First-principles data

GaF₃ adsorbed on the clean Cu(111) surface (coverage 1.14 per nm², intact) was studied in vdW-DF2, where its closest bonding distance of adsorbate Ga to surface Cu equals 2.43 Å.
cubic AlPt₂Mg₃ (Fd-3m, #227) (r2SCAN structure) was studied in DFT-r2SCAN, where its average Fermi velocity equals 6.38 ×10⁵ m/s.
A Ga atom (bonded to 4 O at 1.81 to 1.91 Å) in low-density a-InGaZnO₄ model with ρ = 5.24 g·cm⁻³ (defect-free, quenched sample 2) was studied in HSE06 on r²SCAN geometries (remark: such values missed their lab check; a learned potential made the glass), where its ⁷¹Ga quadrupole coupling constant (C_Q) equals 21.9 MHz.
Within r²SCAN-D4//PBE0-D3(BJ), the gas-phase reaction [GaH]2 → 2 GaH (remark: not checked against measurements) is found to have an enthalpy change of dissociation at 298 K of 137.0 kJ mol⁻¹.